DFT results

1. Mo1 O6 W1 (#31), 2D sheet, 1-layer slab: LDA (remark: doubtful: it includes the strain energy of another functional's geometry) E_f -2.30 eV atom⁻¹
2. Mo1 N4 Zn3 (#31): GLLB-SC computed E_gap 3.39 eV
3. Al1 In3 Mg10 (#8): PET-MAD-S 1.6 (machine-learned potential) elastic Debye temperature θ_D 313.5 K
4. S3 Sb4 Te3 (#2), neutral vacant Sb site (VSb) (6-fold site), 30-atom supercell, elemental reference states: r2SCAN+rVV10 (remark: doubtful: it includes the strain energy of another functional's geometry) energy of formation 0.54 eV
5. S5 Se2 Sn4 Te1 (#8), neutral vacant S site (VS) (site 4 of 4), 24-site supercell: r²SCAN average outward displacement of the defect's nearest neighbors 0.072 Å, largest atomic shift in the host crystal 0.641 Å
6. CdCl2, neutral Cl vacancy in a sheet, 36-atom cell: LDA (remark: doubtful: a missing or small moment may come from starting with too little spin, or none) net μ_spin per cell 0.000 μB, largest atomic spin magnetic moment 0.000 μB
7. Al3 As3 In2 P2 (#160): GGA-PBE conduction-band effective mass 0.08 m₀
8. antifluorite dilithium selenide (1 1 1) surface (#225), slab thickness = 17.4 Å: r²SCAN mean nearest-neighbor separation 2.572 Å, extent of the slab's atomic coordinates along the surface normal 15.20 Å, min. internuclear distance 2.531 Å
9. α-germanium(II) sulfide: rev-vdW-DF2 computed E_gap 1.07 eV [expt.: band gap = 1.6 eV]
10. full-Heusler NbFe2Al (Fm-3m), neutral Nb vacancy, 32-atom cell: LAK (remark: doubtful: the moment doesn't fit the electron count, so bands are partly filled on this k-mesh) net μ_spin per cell 36.29 μB, largest atomic spin magnetic moment 2.818 μB
11. ZrPtSi (Pnma), (001) surface, 11.3 Å film: GGA-PBEsol mean nearest-neighbor separation 2.551 Å, extent of the slab's atomic coordinates along the surface normal 9.949 Å, min. internuclear distance 2.409 Å
12. Al2 As4 In3 Sb1 (0 1 0) surface (#8), slab thickness = 6.4 Å: GGA-PBEsol computed E_gap 0.27 eV
13. Al4 As2 In1 P3 (0 1 0) surface (#8), slab thickness = 6.0 Å: HSE valence band maximum below the vacuum level 5.88 eV
14. In1 K2 Tl1 (1 1 0) surface (#216), slab thickness = 11.6 Å: GGA-PBE specific surface energy 0.16 J m⁻²
15. Cd1 Pb1 S2 (#166), In on the Pb site (InPb), 1 out of 7: LDA computed widest DOS gap near the Fermi level E_F 0.248 eV, computed energy gap between occupied and unoccupied states 0.000 eV
16. zinc blende SnGe (1 1 0) surface, H-passivated thin film, t = 8.6 Å: r²SCAN valence band maximum below the vacuum level 4.63 eV